At the SCAN level, L1₂-ordered Pt3Ag (remark: doubtful) shows a mean magnitude of the group velocity on the Fermi surface of 4.369 10⁵ m/s.
At the DFT-r2SCAN level, PdCu4Sn [F-43m, #216] shows a B0 of 140 GPa.
At the DFT-HSE06 level, CdZn4Se4Te [R3m, #160] (-0.8% isotropic strain within the (11-20) plane) shows a theoretical minimum direct band gap of 0.675 eV, an E(ε) − E(0) of 1.077 meV/atom and a half-trace of the in-plane stress tensor (compression negative) of -0.852 GPa.
According to HSEsol, MnCo2Pb3 [Cmmm, #65] has a magnetic moment per atom of 1.3 μ_B/atom.